Simulation summary

Task: estimate the DFT (PBEsol) result for Mn2NbTi (space group P4/mmm, tetragonal).
Answer: crystal density 7.836 g/cm³, average nearest-neighbor distance 2.579 Å, unit-cell edge length a 2.988 Å, unit cell dimension c 5.948 Å and mean Ti-site bond distance (CN = 8) 2.575 Å

Q: What does HSE06 hybrid DFT give for Au5In (space group P-62m)?
A: The D(E) averaged from about 0.2 eV below to about 0.2 eV above EF is 0.249 states/eV per atom.

Task: estimate the PBEsol+U+D4 result for USrMg2O6 (space group R-3, rhombohedral).
Answer: lowest optical phonon frequency at Γ (imaginary shown as negative) 104.0 cm-1, ⟨ε∞⟩ 3.872, direction-averaged n(0) 1.968 and birefringence n∥ − n⊥ relative to the optic axis 0.134

Task: estimate the HSE06 hybrid DFT result for GaAlMn2N (space group P4/mmm, tetragonal) (with the lattice vectors of Mn2RuGaN).
Answer: magnetization M 1.44 μ_B/atom